We ran r2SCAN shifted to the HSE06 gap on K1 Li1 S3 Ti1 (space group C2/c) and found that its calculated onset–gap separation (E_onset − E_gap) is 0.02 eV, its threshold energy for direct absorption of 10 per micrometer is 2.60 eV, its absorption coefficient at 589 nm from direct transitions is 2.2 per μm and its photovoltaic efficiency limit of a 0.5 μm film from direct optical transitions is 21.2 %.
We ran r2SCAN shifted to the HSE06 gap + SOC on Be1 Po2 Rb2 (space group Ibam) and found that its calculated onset–gap separation (E_onset − E_gap) is 0.09 eV, its threshold energy for direct absorption of 10 per micrometer is 2.78 eV, its absorption coefficient at 589 nm from direct transitions is 3.0 per μm and its photovoltaic efficiency limit of a 0.5 μm film from direct optical transitions is 25.2 %.
We ran r2SCAN shifted to the HSE06 gap on double perovskite Sr2ErRuO6 (remark: 4f levels left out) and found that its calculated onset–gap separation (E_onset − E_gap) is 0.53 eV, its threshold energy for direct absorption of 10 per micrometer is 3.06 eV, its absorption coefficient at 589 nm from direct transitions is 0.00 per μm and its photovoltaic efficiency limit of a 0.5 μm film from direct optical transitions is 5.8 %.
When Cl6 Pu1 Rb1 Tl1 (space group P-31c) is calculated with r2SCAN+rVV10 shifted to the HSE06 gap, the calculated onset–gap separation (E_onset − E_gap) is 0.12 eV, the threshold energy for direct absorption of 10 per micrometer is 4.21 eV, the absorption coefficient at 589 nm from direct transitions is 0.00 per μm and the photovoltaic efficiency limit of a 0.5 μm film from direct optical transitions is 14.3 %.
We ran r2SCAN shifted to the HSE06 gap + SOC on Bi1 Cu1 Pt1 Se3 (space group P212121) and found that its calculated onset–gap separation (E_onset − E_gap) is 0.06 eV, its threshold energy for direct absorption of 10 per micrometer is 1.15 eV, its absorption coefficient at 589 nm from direct transitions is 56 per μm and its photovoltaic efficiency limit of a 0.5 μm film from direct optical transitions is 24.9 %.
When AgMn2PaO6 (space group R3) is calculated with r2SCAN+U shifted to the HSE06 gap, the calculated onset–gap separation (E_onset − E_gap) is 0.31 eV, the threshold energy for direct absorption of 10 per micrometer is 1.92 eV, the absorption coefficient at 589 nm from direct transitions is 29 per μm and the photovoltaic efficiency limit of a 0.5 μm film from direct optical transitions is 20.0 %.
When LaBiSe3 (space group Pnma) is calculated with r2SCAN shifted to the HSE06 gap + SOC, the calculated onset–gap separation (E_onset − E_gap) is 0.04 eV, the threshold energy for direct absorption of 10 per micrometer is 1.74 eV, the absorption coefficient at 589 nm from direct transitions is 23 per μm and the photovoltaic efficiency limit of a 0.5 μm film from direct optical transitions is 31.7 %.
When Fr3TcO3 (space group P21/m) is calculated with r2SCAN+rVV10 shifted to the HSE06 gap, the calculated onset–gap separation (E_onset − E_gap) is 0.37 eV, the threshold energy for direct absorption of 10 per micrometer is 3.21 eV, the absorption coefficient at 589 nm from direct transitions is 0.00 per μm and the photovoltaic efficiency limit of a 0.5 μm film from direct optical transitions is 9.5 %.